Simulation summary

| Formula | Symmetry | System | Method | Volume [Å³/atom] |
|---|---|---|---|---|
| Ga$_7$AlP$_3$As$_5$ | Pm, #6 | +2% (001) biaxial strain | PET-OMAD-S (machine-learned potential) | 22 |